Simulation summary

crystal & symmetry & case & method & remark & m$_e$* [m_0] \\
\hline
CdMg$_4$SeTe$_4$ & Imm2, #44 & - & r2SCAN+rVV10 & - & 0.21 \\
MgSiO$_3$ post-perovskite & Cmcm, #63 & - & AK13 & - & 0.44 \\
Be$_2$Zn$_5$S$_4$Se$_3$ & R3m, #160 & - & r²SCAN & - & 0.21 \\
MgCdZnHgTe$_4$ & Pmm2, #25 & +1% uniaxial strain along [010] & GGA-PBEsol & - & 0.07 \\
CsRbMgI4 & Cmcm & - & TASK & - & 0.73 \\
zinc-blende BeS & F-43m & +1% biaxial strain in the (001) plane & LDA (VWN) & - & 0.37 \\
NaMg2AlSeS3 & Cm & -2% biaxial strain in the (010) plane & GLLB-SC & - & 0.30 \\
Sr4GeSeBr2 & P2/m & - & r²SCAN & doubtful: the gap is so narrow that the bands may be inverted & 0.24 \\
GaAl$_3$N$_4$ & C2/m, #12 & - & WC & - & 0.39 \\
NiLi$_2$Mn$_2$O$_6$ & R3, #146 & - & r²SCAN & doubtful & 4.63 \\
Cs4RbAuO2Te & P4/mmm & on the lattice of Cs4RbAuO2Se & rSCAN & - & 0.90 \\
HgInTeI & P3m1 & +0.8% biaxial strain in the (0001) plane & HSE06+D3 & - & 0.14 \\
CsLi$_3$Ta$_4$O$_{12}$ & Im-3, #204 & - & r²SCAN & - & 0.52 \\
C$_{11}$H$_8$BrN$_3$O & P-1, #2 & at 3 GPa & r2SCAN+rVV10 & doubtful & 2.43 \\
GaBN2 & P-4m2 & +2% uniaxial strain along [110], other dimensions held & HSE & doubtful: the result may have an error that comes from the set-up or the analysis & 0.44 \\
Rb$_2$TeCl$_4$Br$_2$ & I4/mmm, #139 & - & HSE & - & 0.56 \\
HfSnS$_4$ & P-3m1, #164 & on the lattice of HfTiS4 & HISS+SOC & - & 0.56 \\
C$_6$H$_8$O$_4$ & P1, #1 & +3.6% biaxial strain in the (010) plane, other dimensions held & rVV10 & doubtful & 3.02 \\
C8H18N2O4 & C2/m & at 4 GPa & GLLB-SC & doubtful & 2.16 \\
tungsten bronze K$_2$LaNb$_5$O$_{15}$ & - & -3.6% biaxial strain in the (001) plane, other dimensions held & GGA-PBEsol & - & 0.72 \\
GeClBr & C2/m & at 2 GPa & GAM & - & 0.44 \\
Cd$_4$S$_2$SeTe & P-4m2, #115 & - & PBEsol+D3(BJ) & - & 0.06 \\
Sr2ZrTiO6 & C2/m & - & r²SCAN & doubtful & 0.76 \\
Cu$_2$ZnO$_4$ & I4$_1$/a, #88 & -1.2% biaxial strain in the (001) plane & GGA-PBEsol & doubtful & 2.14 \\